Computed values

Task: estimate the harmonic transition-state theory on optB88-vdW//rev-vdW-DF2 result for the reaction Ru(CH2CHCH2)* + O* → Ru* + CH2CHCH2O* on Ru(0001) (remark: the same calculation in rev-vdW-DF2 missed its lab check on barriers; the saddle is only one stage's, and another may be higher; DFT didn't follow the whole path).
Answer: log10 of the forward rate constant in s⁻¹ (200 °C, per site at unit coverages) -9.6, log10 of the forward rate constant in s⁻¹ (300 °C, per site at unit coverages) -5.8, log10 of the forward rate constant in s⁻¹ (400 °C, per site at unit coverages) -3.1 and log10 of the backward rate constant in s⁻¹ (300 °C, per site at unit coverages) 4.2

Q: What does harmonic transition-state theory on rev-vdW-DF2 give for dissociation of adsorbed CH<sub>2</sub>N into adsorbed CH<sub>2</sub> and an adsorbed N atom on Si-terminated MnP-type RhSi(011) (axes b < a < c) (remark: this method missed its lab check on barriers)?
A: The log10 of the forward rate constant in s⁻¹ (200 °C) is -8.8, the log10 of the forward rate constant in s⁻¹ (300 °C) is -5.2, the log10 of the forward rate constant in s⁻¹ (400 °C) is -2.7 and the log10 of the backward rate constant in s⁻¹ (300 °C, per site at unit coverages) is 3.4.